Simulation summary

RbCuCoCl₄ [P2₁/m] was studied in r²SCAN+U+rVV10, where its minimum Cu–Cl interatomic distance equals 2.22 Å, its minimum Co–Cl interatomic distance equals 2.26 Å and its minimum Rb–Cl interatomic distance equals 3.20 Å.
NiInZrTe3 [P21/m] was studied in r²SCAN+rVV10, where its minimum Ni–Te interatomic distance equals 2.54 Å, its minimum Zr–Te interatomic distance equals 2.82 Å and its minimum In–Te interatomic distance equals 3.20 Å.
KCrMo₂O₈ [P3̄m1] was studied in r²SCAN+U, where its minimum Mo–O interatomic distance equals 1.72 Å, its minimum Cr–O interatomic distance equals 1.96 Å and its minimum K–O interatomic distance equals 2.83 Å.
Within r²SCAN+rVV10, C₃H₁₁ClNOP [P1̄] is found to have a minimum H–N interatomic distance of 1.04 Å, a minimum C–H interatomic distance of 1.09 Å, a minimum P–O interatomic distance of 1.50 Å and a minimum H–Cl interatomic distance of 2.08 Å.
La₆As₃P₂S [C2/m] was studied in r²SCAN+rVV10, where its minimum La–P interatomic distance equals 2.99 Å, its minimum La–As interatomic distance equals 3.04 Å and its minimum La–S interatomic distance equals 3.04 Å.
Within r²SCAN, LiRa2Fe2N3 [C2/c] is found to have a minimum Fe–N interatomic distance of 1.87 Å, a minimum Li–N interatomic distance of 1.97 Å and a minimum Ra–N interatomic distance of 2.83 Å.
Within r²SCAN, Sc₄Ni₂AlGe₄ [C2/m] is found to have a minimum Ni–Ge interatomic distance of 2.37 Å, a minimum Al–Ge interatomic distance of 2.66 Å, a minimum Sc–Ge interatomic distance of 2.71 Å and a minimum Sc–Ni interatomic distance of 2.79 Å.
Within r²SCAN, Bi6TiO8(PO4)2 [C2] is found to have a minimum P–O interatomic distance of 1.51 Å, a minimum Ti–O interatomic distance of 1.86 Å and a minimum Bi–O interatomic distance of 2.19 Å.